Calculated properties

Crystal, Symmetry, System, Theory, Result
MoOBr4, I4, -, B3PW91, calculated Eg^dir 1.571 eV
InTlF6, R-3, on the lattice of BiTlF6, HSE06+BSE, lowest direct exciton binding energy 1.199 eV; spectral position of the lowest-energy bright exciton 3.282 eV; refractive index n at 589 nm with electron-hole interaction 1.682